First-principles data

| crystal | system | method | remark | quadrupole coupling C_Q of ¹⁷O [MHz] |
|---|---|---|---|---|
| InGaZnO$_{4}$ (amorphous) | O atom (bonded to 1 In, 1 Ga and 1 Zn at 1.84 to 2.01 Å), quenched sample no. 4, free of defects | HSE06 on r2SCAN geometries | such values missed their lab check; a learned potential made the glass | 5.07 |